{"formula": "HfZrW4", "sg": "F-43m", "xc": "r2SCAN meta-GGA", "average volume per atom [Å3/atom]": 18.4}
{"formula": "fcc In", "case": "spin-orbit: if heavy", "xc": "linear response in r2SCAN", "λe-ph": 1.43, "expt.": "In (I4/mmm): electron–phonon coupling constant 0.85 (point-contact (transport-like) lambda, free-electron model, point-contact spectroscopy)"}
{"formula": "Sc3Mg2Zr", "sg": "P4/mmm", "case": "(001) surface", "xc": "r2SCAN meta-GGA", "surface energy σ [J m⁻²]": 0.98}
{"formula": "V2AlC MAX phase", "sg": "P6_3/mmc, hexagonal", "xc": "r2SCAN meta-GGA", "root mean square Fermi velocity [10⁵ m/s]": 3.46, "a-axis plasma frequency [eV]": 4.74, "plasma frequency along the b axis [eV]": 4.74, "plasma frequency ωp along c [eV]": 2.18}